Computed values

Ta2NbC3 (Immm), (001) surface, 9.5 Å film | DFT-PBE | D(E) averaged from about 0.2 eV below to about 0.2 eV above EF 0.407 states/eV per atom
AgLi2(11-20) (#160), 4.4 Å film | DFT-PBEsol | D(E) averaged from about 0.2 eV below to about 0.2 eV above EF 0.464 states/eV per atom
PbHgLa2Si2 (#44) | DFT-PBEsol | D(E) averaged from about 0.2 eV below to about 0.2 eV above EF 0.380 states/eV per atom
ScHf4N5 (I4/m), (001) surface, 4.5 Å film | DFT-PBE | D(E) averaged from about 0.2 eV below to about 0.2 eV above EF 0.502 states/eV per atom
CrB-type CaSi(001) (#63), 9.7 Å film | DFT-PBE (remark: doubtful) | D(E) averaged from about 0.2 eV below to about 0.2 eV above EF 0.260 states/eV per atom
ScSbSeTe2 (#160), sheet, 3 layers | rev-vdW-DF2 (remark: doubtful) | D(E) averaged from about 0.2 eV below to about 0.2 eV above EF 0.213 states/eV per atom
Sn2AgLi2(001) (#141), 9.9 Å film | PBE+D3 | D(E) averaged from about 0.2 eV below to about 0.2 eV above EF 0.533 states/eV per atom
ordered Sn0.5Ge0.5(10-10) (#194), 10.1 Å film | DFT (LDA) | D(E) averaged from about 0.2 eV below to about 0.2 eV above EF 0.433 states/eV per atom
Ga3Co2Ir(110) (#123), 8.3 Å film | DFT-PBEsol | D(E) averaged from about 0.2 eV below to about 0.2 eV above EF 0.674 states/eV per atom | largest atomic spin magnetic moment 0.000 Bohr magnetons
NiCoSi4(101) (#123), 9.2 Å film | DFT (LDA) | D(E) averaged from about 0.2 eV below to about 0.2 eV above EF 0.220 states/eV per atom
BiPd2Sb(11-20) (#187), 8.4 Å film | r2SCAN+rVV10 | D(E) averaged from about 0.2 eV below to about 0.2 eV above EF 0.451 states/eV per atom
CoFeB2(010) (#26), 3.9 Å film | DFT-PBE | D(E) averaged from about 0.2 eV below to about 0.2 eV above EF 0.960 states/eV per atom | spin polarisation near the Fermi level -72.25 % | largest atomic spin magnetic moment 2.372 Bohr magnetons
nickeline (NiAs) (P63/mmc), (10-10) surface, 9.5 Å film | DFT-PBE | D(E) averaged from about 0.2 eV below to about 0.2 eV above EF 0.698 states/eV per atom
Al2Ti, (010) film, about 12 Å thick, with Si for the outermost Al | DFT (LDA) | D(E) averaged from about 0.2 eV below to about 0.2 eV above EF 0.568 states/eV per atom
ordered NiGe0.5Si0.5, (100) film, about 9 Å thick, with Sn for the outermost Ge | DFT-PBEsol | D(E) averaged from about 0.2 eV below to about 0.2 eV above EF 0.345 states/eV per atom
PtTiSe3Te (#6), sheet, 2 layers | optB88-vdW | D(E) averaged from about 0.2 eV below to about 0.2 eV above EF 0.182 states/eV per atom